DFT results

Task: estimate the DFT-PBEsol result for a neutral platinum-site vacancy (V_Pt) (6-fold site) in Pt₄SrB [P6/mmm, hexagonal] (36-site supercell).
Answer: density of states within about 0.4 eV of the Fermi level 0.483 states/eV per atom

Q: What does DFT-r2SCAN give for HfNi2Ru4Zn [Amm2]?
A: The calculated band gap is 0.00 eV.

Q: What does DFT-PBEsol give for a neutral copper-site vacancy (V_Cu) in Cu₂PdSc₈ [C2/m, monoclinic] (33-atom supercell, referenced to the pure elements)?
A: The formation energy is 1.27 eV.

Task: estimate the PET-OMat-S (machine-learned potential) result for Ta6Mo3W2Co [Immm].
Answer: transverse speed of sound in a polycrystal 2.297 km/s and elastic Debye temperature 301.2 K

Task: estimate the MACE-MPA-0 (machine-learned potential) result for BaN₃Cl [P2₁/m, monoclinic].
Answer: volume 20.4 Å³/atom

Task: estimate the DFT-PBEsol result for a tin substitutional on nickel (Sn_Ni) (site 1 of 2) in Ni₄SrO₈ [R3̄m, rhombohedral] (sublattice concentration 1/8).
Answer: density of states within about 0.4 eV of the Fermi level 0.488 states/eV per atom, spin polarisation near the Fermi level 48.45 %, net spin moment of the cell 3.974 μB and largest spin moment on one atom 0.769 μB

Q: What does DFT-r2SCAN give for a (010) thin film of Ni₃Pt₃Co (slab thickness of about 7 Å, indexed in the ordered cell, Pt atoms nearest the surface replaced with Au)?
A: The magnetic moment is 0.77 μB/atom.

Task: estimate the DFT (LDA) result for PbSn3S4 [Pm].
Answer: electron effective mass 0.21 m_e

Q: What does HSEsol give for a (112̄0)-oriented ordered Cd₀.₈Hg₀.₂Se surface [R3m, rhombohedral] (slab thickness = 4.3 Å)?
A: The calculated smallest direct gap is 2.494 eV.

Task: estimate the HISS+SOC result for a (0 0 1)-oriented AgScSrTe₃ surface [P2₁/m, monoclinic] (slab thickness = 9.5 Å).
Answer: ionization potential 5.61 eV

Task: estimate the r2SCAN+rVV10 result for the (11-20) surface of MgLa2MnO6 [R-3] (8.2 Å film) (remark: doubtful: the result may have an error that comes from the set-up or the analysis).
Answer: largest spin moment on one atom 2.553 μB

Q: What does DFT-r2SCAN give for Cu₄AgNiCo₆ [Cm, monoclinic]?
A: The density is 9.198 g/cm³, the mean distance to the nearest neighbour is 2.462 Å, the lattice constant a is 7.156 Å, the lattice constant b is 7.191 Å, the lattice constant c is 5.715 Å and the β of the conventional cell is 108.0 °.